Q: What does harmonic transition-state theory on rev-vdW-DF2 give for the elementary step cyclo[CH(O)CHCH2CH2CHCH]* → cyclo[CH(O)CHCHCH2CHCH]* + H* on the Rh(100) surface (remark: this method missed its lab check on barriers)?
A: The 200 °C forward rate constant, log10(k/s⁻¹) is 10.9, the 300 °C forward rate constant, log10(k/s⁻¹) is 11.2, the 400 °C forward rate constant, log10(k/s⁻¹) is 11.4 and the 300 °C reverse rate constant per site at unit coverages, log10(k/s⁻¹) is 5.8.